Fm-3m NaI(100)/P2_1/c Ba3P14(010) heterojunction by r2SCAN+rVV10 with HSE06 band edges -> valence band step from the substrate to the film -0.859 eV, conduction band step from the substrate to the film 1.17 eV
R-3m RbNdS2(0001) on R-3c Al2O3(0001) by r2SCAN+rVV10 with HSE06 band edges (remark: 4f levels left out) -> valence band step from the substrate to the film 2.66 eV, conduction band step from the substrate to the film -2.46 eV
Pnnm FeAs2(010)/Fd-3m Si(111) heterojunction, fit 4 by r2SCAN+rVV10 with HSE06 band edges -> valence band step from the substrate to the film -0.273 eV, conduction band step from the substrate to the film -0.0650 eV
F-43m GaAs(110)/Imma SiB3(110) heterojunction by r2SCAN+rVV10 with HSE06 band edges -> valence band step from the substrate to the film 0.780 eV, conduction band step from the substrate to the film -0.104 eV